DFT results

1. WSi2 (space group I4/mmm), free-standing 0.46 nm diameter [100] nanowire, 4 atoms per repeat, as W2Si2: RPBE on rescaled r²SCAN geometries (remark: the relaxation wasn't fully converged; functionals differ widely on its moments) highest atom-resolved magnetic moment 0.07 Bohr magnetons, min. on-site moment μ_min (negative if antiparallel to μ_max) 0.00 Bohr magnetons, signed sum of atomic magnetic moments in the 4-atom cell 0.14 Bohr magnetons
2. cobalt metal (Co) (space group Fm-3m), (100) cleavage, cut across the 1.73 Å interlayer gap: DFT (PBEsol) maximum atomic moment m_max at a rigid cleavage opening of 0.15 Å 1.70 Bohr magnetons, maximum atomic moment m_max at a rigid cleavage opening of 0.3 Å 1.74 Bohr magnetons, maximum atomic moment m_max at a rigid cleavage opening of 0.45 Å 1.78 Bohr magnetons, maximum atomic moment m_max at a rigid cleavage opening of 0.6 Å 1.80 Bohr magnetons, maximum atomic moment m_max at a rigid cleavage opening of 0.64 Å 1.81 Bohr magnetons, maximum atomic moment m_max at a rigid cleavage opening of 0.8 Å 1.83 Bohr magnetons
3. elemental ruthenium (Ru) (space group P63/mmc), unsupported 1.35-nm-thick nanosheet with (11-20) faces, made, 10 monolayers: PBEsol on rescaled r²SCAN geometries (remark: functionals differ widely on its moments) highest atom-resolved magnetic moment 0.10 Bohr magnetons, min. on-site moment μ_min (negative if antiparallel to μ_max) 0.00 Bohr magnetons, signed sum of atomic magnetic moments in the 20-atom cell 0.40 Bohr magnetons
4. elemental silicon (Si) (space group Fd-3m), (211) cleavage, cleaved through an atomic plane, its atoms divided between the two surfaces: r2SCAN meta-GGA (remark: this cut was chosen for its relaxed work, and a flat one may break fewer bonds) maximum atomic moment m_max at a rigid cleavage opening of 1.9 Å 0.21 Bohr magnetons, maximum atomic moment m_max at a rigid cleavage opening of 2.6 Å 0.24 Bohr magnetons, maximum atomic moment m_max at a rigid cleavage opening of 3.6 Å 0.25 Bohr magnetons, max. atomic magnetic moment (rigid cleavage, fully separated) 0.24 Bohr magnetons
5. Rh (space group Fm-3m), cleavage through a sheet of Li on Rh sites in the (111) plane, 4.0 Li per nm² or 1 per 4 primitive cells of the plane, neutral cell, cut between atomic planes 2.19 Å apart: r2SCAN meta-GGA maximum atomic moment m_max at a rigid cleavage opening of 2.2 Å 0.42 Bohr magnetons, max. atomic magnetic moment (rigid cleavage, fully separated) 0.41 Bohr magnetons
6. TaAs (space group I41md), free-standing 0.59 nm thick (001) film, 4 atomic layers, unlike faces with the top one Ta-terminated: PBEsol on rescaled r²SCAN geometries highest atom-resolved magnetic moment 0.22 Bohr magnetons, min. on-site moment μ_min (negative if antiparallel to μ_max) -0.01 Bohr magnetons, signed sum of atomic magnetic moments in the 4-atom cell 0.21 Bohr magnetons
7. iridium (Ir) (space group Fm-3m), unsupported 0.67-nm-thick nanosheet with (111) faces, made, 3 layers of atoms, upper face decorated with ordered oxygen adatoms at an areal density of 7.8 nm⁻²: RPBE on rescaled r²SCAN geometries (remark: functionals differ widely on its moments) highest atom-resolved magnetic moment 0.00 Bohr magnetons
8. niobium monoarsenide (NbAs) (space group I41md), unsupported Ø 1.02 nm nanowire with [100] axial orientation, made, wire stoichiometry Nb8As8, 16 atoms in the 1D unit cell: PBEsol on rescaled r²SCAN geometries (remark: partly reconstructed from the ideal cut) highest atom-resolved magnetic moment 0.82 Bohr magnetons, min. on-site moment μ_min (negative if antiparallel to μ_max) -0.03 Bohr magnetons, signed sum of atomic magnetic moments in the 16-atom cell 1.53 Bohr magnetons
9. platinum (Pt) (space group Fm-3m), unsupported Ø 0.44 nm nanowire with [111] axial orientation, made, periodic cell containing 7 atoms: r²SCAN on rescaled PBEsol geometries highest atom-resolved magnetic moment 0.90 Bohr magnetons, min. on-site moment μ_min (negative if antiparallel to μ_max) 0.18 Bohr magnetons, signed sum of atomic magnetic moments in the 7-atom cell 5.58 Bohr magnetons
10. IrAl (space group Pm-3m), free-standing 0.48 nm diameter [100] nanowire, 4 atoms per repeat, as Al2Ir2: r2SCAN meta-GGA (remark: magnetic here, unlike the bulk, perhaps spuriously) highest atom-resolved magnetic moment 0.47 Bohr magnetons, min. on-site moment μ_min (negative if antiparallel to μ_max) -0.02 Bohr magnetons, signed sum of atomic magnetic moments in the 4-atom cell 0.90 Bohr magnetons
11. tantalum(III) nitride (TaN) (space group P-6m2), unsupported Ø 0.62 nm nanowire with [0001] axial orientation, made, wire stoichiometry Ta4N4, 8 atoms in the 1D unit cell: PBEsol on rescaled r²SCAN geometries (remark: partly reconstructed from the ideal cut) highest atom-resolved magnetic moment 0.23 Bohr magnetons, min. on-site moment μ_min (negative if antiparallel to μ_max) -0.23 Bohr magnetons, signed sum of atomic magnetic moments in the 8-atom cell 0.00 Bohr magnetons
12. dimolybdenum nitride (Mo2N) (space group I41/amd), unsupported Ø 0.57 nm nanowire with [100] axial orientation, made, wire stoichiometry Mo6N3, 9 atoms in the 1D unit cell: r2SCAN meta-GGA (remark: partly reconstructed from the ideal cut; magnetic here, unlike the bulk, perhaps spuriously) highest atom-resolved magnetic moment 0.30 Bohr magnetons, min. on-site moment μ_min (negative if antiparallel to μ_max) -0.11 Bohr magnetons, signed sum of atomic magnetic moments in the 9-atom cell 0.54 Bohr magnetons
13. ZrN (space group Fm-3m), free-standing 0.61 nm diameter [110] nanowire, 8 atoms per repeat, as Zr4N4: PBEsol on rescaled r²SCAN geometries highest atom-resolved magnetic moment 0.33 Bohr magnetons, min. on-site moment μ_min (negative if antiparallel to μ_max) -0.33 Bohr magnetons, signed sum of atomic magnetic moments in the 8-atom cell 0.00 Bohr magnetons
14. RhAl (space group Pm-3m), free-standing 0.45 nm thick (100) film, 3 atomic layers, both faces Al-terminated: PBEsol on rescaled r²SCAN geometries (remark: the relaxation wasn't fully converged; functionals differ widely on its moments) highest atom-resolved magnetic moment 0.15 Bohr magnetons, min. on-site moment μ_min (negative if antiparallel to μ_max) 0.01 Bohr magnetons, signed sum of atomic magnetic moments in the 3-atom cell 0.17 Bohr magnetons
15. Mo3Al (space group Pm-3n), unsupported Ø 0.42 nm nanowire with [111] axial orientation, made, wire stoichiometry Al2Mo6, 8 atoms in the 1D unit cell: r2SCAN meta-GGA (remark: partly reconstructed from the ideal cut; magnetic here, unlike the bulk, perhaps spuriously; functionals differ widely on its moments; its moments gain little, and may vanish with more k-points) highest atom-resolved magnetic moment 0.39 Bohr magnetons, min. on-site moment μ_min (negative if antiparallel to μ_max) -0.27 Bohr magnetons, signed sum of atomic magnetic moments in the 8-atom cell 0.01 Bohr magnetons
16. copper (Cu) (space group Fm-3m), decohesion at a (111) layer of osmium atoms substituting for copper, osmium sheet concentration 4.52/nm², equivalent to 1 in every 4 primitive planar cells, neutral supercell, split at an interlayer distance of 2.06 Å: r2SCAN meta-GGA maximum atomic moment m_max at a rigid cleavage opening of 0.9 Å 0.76 Bohr magnetons, maximum atomic moment m_max at a rigid cleavage opening of 1.4 Å 0.96 Bohr magnetons, maximum atomic moment m_max at a rigid cleavage opening of 2.2 Å 1.07 Bohr magnetons, max. atomic magnetic moment (rigid cleavage, fully separated) 1.10 Bohr magnetons